Compound; Symmetry; Case; Theory; Result
CdZn4S5; R3m; -; DFT-r2SCAN; mean atomic volume 20.6 A^3/atom
monoclinic Ga2Au2Te3Se; C2, No. 5; (110)-oriented surface; r2SCAN+rVV10; surface energy γ 0.31 J/m2